Computed values

At the transition-state theory on r2SCAN+rVV10 level, tricarbonyl(trimethylenemethane)ruthenium adsorbed on a full inhibitor layer of pivalic acid (bound by tBuCOOH + OH* → C5H9O2* + H2O; 2.8 per nm²) on amorphous SiO2 with 4.1 OH per nm² (1.45 nm² cell) (remark: not checked against measurements; one patch of a glass that a learned potential made; the slab has a lower form; with estimated vibrations) shows a Arrhenius activation energy of molecular desorption (250 °C) of 0.52 eV, a log10 of the prefactor of molecular desorption in s⁻¹ (250 °C) of 17.6, a log10 of the rate constant of molecular desorption in s⁻¹ (150 °C) of 11.3 and a log10 of the rate constant of molecular desorption in s⁻¹ (250 °C) of 12.5. According to CCSD(T)//ωB97X-D3(BJ), the gas-phase dissociative electron attachment e⁻ + AlMe2(NEtMe) → AlMe(NEtMe)⁻ + CH3 (remark: not checked against measurements) has a thermochemical threshold energy at 0 K of 2.49 eV. At the DFT-r2SCAN level, the fcc Al(111) / Si-terminated fluorite CoSi2(111) junction (listed from the bottom up, matched at 7:4 surface cells, strained by up to 0.3%, each crystal's close-packed rows turned from the last one's by 19°) (remark: an idealized interface) shows an interlayer spacing (between the lower Al and the upper CoSi2) of 1.70 Å, a shortest Al-Si distance (between the lower Al and the upper CoSi2) of 2.57 Å and a shortest Al-Co distance (between the lower Al and the upper CoSi2) of 2.32 Å. At the ωB97M-V//r2SCAN+rVV10 level, the reaction Al(CH3)2* + F* + CH4(g) → Al(CH3)3* + HF(g) at the added Al atom (originally bonded to 5 F) on α-AlF3(01-12) with one added AlF3 unit (1.92 nm² cell) (remark: not checked against measurements; a state may be metastable) shows a reaction energy of the ligand's uptake of 2.95 eV. At the DD-r2SCAN level, a N atom occupying an O lattice site in monoclinic HfO2 [P21/c, No. 14] (3-coordinate O site, mean O–Hf bond length 2.08 Å, spin-only moments 1 μB (charge +4) and 0 μB (charge +3), charge +3 in a higher-lying local minimum) (remark: it has rearranged away from the named sites; one charge is never the lowest (negative U); other motions may carry the capture; such barriers missed their lab check, and real ones can be far lower) shows a Marcus capture barrier (electron capture at charge +4) of 0.92 eV. At the DD-PBE0 on HSE06 geometries level, a Zr atom occupying an Al lattice site in alpha-Al2O3 [R-3c, No. 167] (charge 0, spin 1/2, about C1 symmetry, nucleus: Zr with 6 O at 1.99 to 2.19 Å, part of the defect and with the most spin) shows a net spin on the atom (in its Voronoi cell) of 0.707 electrons. According to ωB97M-V/SMD//B3LYP-D4 with no outer waters, the aqueous conversion of [Ni(C3H5O3)(H2O)4]⁺ (octahedral, triplet, ligand bound by 1 alcohol OH and 1 carboxyl O, protonated at coordinated alcohol O) to [Ni(C3H5O3)(H2O)5]⁺ (octahedral, triplet, ligand bound by 1 carboxyl O, protonated at alcohol O) (balanced by liquid water; ligand, in any protonation state: L-lactate) (remark: not checked against measurements) has a standard Gibbs energy change at 25 °C of 8.7 kJ/mol. According to DFT-HSE06, a F atom occupying a C lattice site in 4H-SiC (C k-site, spin moment 0 μB at q = +3, 1 μB at q = +2, not the ground-state structure at q = +3 but a metastable one) (remark: one charge is never the lowest (negative U); other motions may carry the capture; such barriers missed their lab check, and real ones can be far lower) has a Marcus capture barrier (electron capture at charge +3) of 1.01 eV. At the B3LYP-D4/C-PCM with no outer waters level, [MoO(O2)2(H2O)2] in water (distorted pentagonal bipyramidal, singlet, ligand bound by 4 O; ligand, in any protonation state: peroxide) shows a O-H bond length of the most positive H of 0.974 Å, a zero-point energy of 170.2 kJ/mol and a coordination number of Mo of 7. At the PBE0-D3(BJ)//ωB97X-D3(BJ) level, the reactant complex of the gas-phase abstraction CrO2Cl2 + H → CrO2Cl + HCl (doublet) (remark: not checked against measurements) shows an enthalpy at 298 K relative to the separated reactants of -0.7 kJ/mol. At the B2GP-PLYP-D3(BJ)//ωB97X-D3(BJ) level, gaseous Nb(OH)4⁻ (singlet, anion of: tetrahydroxoniobium) shows an electronic energy of the triplet relative to the singlet of 0.30 eV. At the DFT-HSE06 level, a Si dangling bond (backed by two Si and one O) near the interface of HfO2/SiO2 on Si(001) (0.5 Å into the Si from interface 4, the lower (001) face of Si against SiO2, total charge 0, reaction: Si-H + H′2 → Si-H′ + HH′) (remark: one path at one site in one model; the reactants have a lower arrangement; this method missed its lab check) shows a forward barrier of 1.66 eV and a reaction energy (final less initial state) of -0.62 eV. According to r2SCAN ΔSCF on r2SCAN+rVV10 geometries, a surface Rh atom (bonded to 9 Rh, and to O of the adsorbate; 0.1 Å above the adsorbate-free surface's top heavy atom) beside intact adsorbed HCOOH on clean (111) surface of rhodium (adsorbed at an areal density of 1.01/nm²) (remark: at best metastable, as a reacted form is lower) has a core-level Rh 3d5/2 binding energy (from the Fermi level, calibrated to one measured line) of 307.08 eV, a core-level Rh 3d5/2 binding-energy shift (relative to the substrate's own line) of -0.14 eV, an initial-state part of the Rh 3d5/2 shift (relative to the substrate's own line) of -0.22 eV and a final-state (screening) part of the Rh 3d5/2 shift (relative to the substrate's own line) of 0.08 eV. At the DFT-r2SCAN level, the oxygen vacancy with 2 neighboring O replaced by 2 N near the interface between amorphous SiO2 and amorphous InGaZnO4 (model 2) (z = 0.5 Å into amorphous InGaZnO4, with z = 0 at interface 1) (remark: one site in one model; shallow levels aren't counted) shows a stable charge with the Fermi level at the VBM of amorphous InGaZnO4 of 1 e and a stable charge with the Fermi level at the CBM of amorphous InGaZnO4 of 0.00 e. At the LAK + Landauer transport level, the fcc Rh(111) / one sheet of graphene / fcc Rh(111) junction (listed from the bottom up, matched at 13:16:13 surface cells, strained by up to 0.8%, each crystal's close-packed rows turned from the last one's by 14° then 14°, the two leads aligned, taking the sheet's zigzag rows) (remark: the same calculation in r2SCAN missed its lab check on sharp joins of pure metals; an idealized interface; a layer is distorted or partly rebuilt) shows a specific resistance of 1.66 fΩ m², a mean electron reflection probability of 78.8 % and a Landauer conductance per area of 0.4746 ×10¹⁵ S/m². According to rev-vdW-DF2//r2SCAN+rVV10, HF-adsorbed a-InGaZnO4 (1.7 HF/nm², initially bare surface) (surface unit cell of 1.16 nm²) (remark: a rebuilt layer, which a real surface needn't reach; one patch of a glass that a learned potential made) has a shift of the vacuum level from the unmodified surface (against the potential deep in the slab) of -0.47 eV. According to DFT-r2SCAN, a free-standing 2.41 nm thick (0001) film of WC [P-6m2, No. 187] (thickness 17 atomic layers, two W-terminated surfaces, T = 300 K, I ∥ [11-20]) (remark: not checked against measurements) has a ballistic conductance per width (Fermi level shifted by -0.2 eV) of 12.5 G₀/nm, a ballistic conductance per width (Fermi level shifted by -0.1 eV) of 11.0 G₀/nm, a ballistic conductance per width (Fermi level shifted by +0.1 eV) of 8.48 G₀/nm and a ballistic conductance per width (Fermi level shifted by +0.2 eV) of 7.66 G₀/nm. At the rev-vdW-DF2 level, an ordered monolayer of the thiol C2H6S (R-SH → RS* + ½ H2, R = ethyl) on (110) face of bare tungsten (4.04 × 10¹⁴ molecules/cm², 2 per cell) (remark: this kind of calculation missed its lab check) shows a monolayer thickness (from the uncoated surface's top atom to the molecules', not counting H) of 3.8 Å. According to ωB97M-V/C-PCM//B3LYP-D4, the aqueous cleavage of the Hf-O bond of Hf(OH)3-OTi(OH)3 (a cluster model of doped or mixed HfO2) by HF with H3O⁺ (with 3 extra waters treated explicitly, 1 mol L⁻¹ preassembled etchant, metal first coordinates the incoming group) (remark: this method missed its lab check; the change with temperature is unreliable; rough, as its top isn't a saddle; the metal has fewer neighbors than in many solids, so may react far more easily than its film; the metal may hold too few waters; ωB97M-V's barriers on metals are below measured ones; forms with a further bridge, which can be much lower, were left out) has a log10 of the Eyring rate per bond in s⁻¹ (80 °C, 1 mol/L of preassociated etchant) of -0.7. According to rev-vdW-DF2//r2SCAN+rVV10, the reaction Ru(tmm)(CO)3 → C7H5O3Ru* + H* (by C-H scission; Ru(tmm)(CO)3 = tricarbonyl(trimethylenemethane)ruthenium) at a full inhibitor layer of C6H6 (bound by C6H6 → C6H6*; 2.5 per nm²) on bare ruthenium(0001) (1.57 nm² surface unit cell) (remark: not checked against measurements; an inhibitor lifts off the surface, over an unknown barrier; includes a rearrangement of the surface; the inhibitors move aside, over an unknown barrier; the top may be a constrained point on the way into the layer) has a transition-state energy (relative to the separated reactants) of 0.73 eV and a shift of the transition-state energy by the inhibitor (inhibited less uninhibited surface, each at its best site) of 3.76 eV. According to DFT-HSE06, Ti3B4 [Immm, No. 71] (r2SCAN-optimized geometry with lattice parameters a < b < c) has a product ρλ of resistivity and mean free path (constant mean free path, along a) of 8.79 ×10⁻¹⁶ Ω m², a product ρλ of resistivity and mean free path (constant mean free path, along b) of 20.6 ×10⁻¹⁶ Ω m², a product ρλ of resistivity and mean free path (constant mean free path, along c) of 24.6 ×10⁻¹⁶ Ω m² and a product ρλ of resistivity and mean free path (constant mean free path, from the conductivity's mean over directions) of 14.8 ×10⁻¹⁶ Ω m². According to DFT-HSE06, a Cl atom occupying a N lattice site in wurtzite GaN [P63mc, No. 186] (charge state +2) has a distance from Cl to Ga (the 3 nearest Ga) of 2.34 Å, a stretching force constant between Cl and Ga (the 3 nearest Ga) of 4.0 eV/Å², a distance from Cl to Ga (the 4th nearest Ga) of 2.41 Å and a stretching force constant between Cl and Ga (the 4th nearest Ga) of 2.8 eV/Å². According to r2SCAN molecular dynamics, one impact of a neutral 35 eV Ar atom on bare Si(100), with buckled dimers (p(2×2)) (incident along the normal, aimed at a point 0.1 Å from the highest Si atom, on a line that passes 0.10 Å from Si at the top and 1.82 Å from Si 1.4 Å below the top, slab at 0 K, depths below the host's highest atom, negative above it) (remark: one trajectory, not a mean) has a distance from the projectile to its nearest atom (at 81.6 fs) of 3.14 Å, a distance from the projectile to its nearest atom (at 162.9 fs) of 3.20 Å, a distance from the projectile to its nearest atom (at 240 fs) of 3.19 Å, a distance from the projectile to its nearest atom (at 296.8 fs) of 3.36 Å and a distance from the projectile to its nearest atom (at 350.8 fs) of 3.97 Å. At the RPBE on r2SCAN+rVV10 geometries level, Pd adatom on free-standing 1L 1H-MoTe2 with one V_Mo point defect (remark: the same calculation in r2SCAN+rVV10 missed its lab check) shows a binding energy (at its deepest site, against the free atom, positive if bound) of 4.62 eV, an energy relative to the free atom (at the transition state for passing through) of -2.31 eV, an energy relative to an adatom on the pristine sheet (at its deepest site) of -2.86 eV and an energy relative to an adatom on the pristine sheet (at the transition state for passing through) of -0.55 eV. According to RPBE//r2SCAN+rVV10, the removal of one surface atom as Cu(g) on initially unpassivated copper (110) surface with chlorine adsorbed to an areal density of 8.4 atoms/nm² (surface unit cell of 0.72 nm²) (remark: not checked against measurements; an upper bound) has a removal energy (at the easiest site found, with any ligands taken from the surface) of 3.10 eV. At the PBEsol on HSE06 geometries level, Si on N's site next to a vacancy of N in beta-Si3N4 [P63/m] (charge +1, spin 1/2, on the N site with 3 Si at a mean 1.73 Å and the N site with 3 Si at a mean 1.74 Å, about C1 symmetry, nucleus: Si with 3 N at 1.73 Å, with the most spin) shows a net spin on the atom (in its Voronoi cell) of 0.262 electrons. According to DFT-PBEsol, w-Al0.75Sc0.25N:B with B at 2.08% of cation sites (zero external stress, single Al35Sc12BN48 SQS cell, concerted ferroelectric switching via layered hexagonal geometry) (remark: not checked against measurements) has a switching barrier of 88.9 meV per formula unit and an energy of the reversed state relative to the start, with the dopants left in place of 0.5 meV per formula unit. According to r2SCAN+rVV10, a single W adatom on graphene (remark: this method missed its lab check on barriers; functionals disagree on its spin) has a hopping diffusion barrier in the easiest direction of 0.007 eV. At the DFT-r2SCAN level, an O atom (bonded to 3 In and 1 Zn; to 2 In and 2 Zn without the defect; 3.39 Å from the defect) at an O vacancy (charge +2; the missing O was bonded to 1 In, 1 Ga and 2 Zn; nearest metals Zn at 1.8 Å, In at 2.1 Å, Zn at 2.5 Å, Ga at 2.7 Å and Zn at 3.1 Å) in a-InGaZnO (In:Ga:Zn = 2:1:3) (remark: not checked against measurements; a learned potential made the glass; includes a lasting rearrangement of the glass; without the cell's charged background, about 0.2 eV higher per unit of positive charge; with the core hole its sign may differ) shows an initial-state O 1s binding-energy shift (relative to its element's mean in the defect-free film) of -0.30 eV and an initial-state O 1s binding-energy shift (relative to the same atom without the defect) of -0.26 eV. According to DFT-r2SCAN, layered hexagonal (held flat) Al0.75Sc0.25N with Ga on 16.7% of the cation sites (clamped to the wurtzite phase's (0001) plane at -1% biaxial strain, one quasi-random Al28Sc12Ga8N48 cell) (remark: not checked against measurements) has an energy relative to the wurtzite film of 410.0 meV per formula unit. According to scalar-relativistic r2SCAN, an isolated neutral Sn–Hf atom pair (lowest-energy state found, classical scattering from the repulsive branch, Hf incident on Sn at rest, as a function of laboratory energy) (remark: not checked against measurements) has a nuclear stopping cross section (at 250 eV) of 664 eV Å², a nuclear stopping cross section (at 751 eV) of 1280 eV Å², a nuclear stopping cross section (at 2504 eV) of 2430 eV Å² and a nuclear stopping cross section (at 7511 eV) of 4120 eV Å². At the detailed balance with unit sticking on r2SCAN+rVV10//rev-vdW-DF2 level, TiBr4 on the Si-terminated C49-TiSi2(021) surface (a < c < b) (remark: the same calculation in rev-vdW-DF2 missed its lab check on binding energies; some starts fell apart, so it may be short-lived) shows a log10 of the desorption rate constant in s⁻¹ (200 °C) of 11.5, a log10 of the desorption rate constant in s⁻¹ (300 °C) of 12.3 and a log10 of the desorption rate constant in s⁻¹ (400 °C) of 12.8.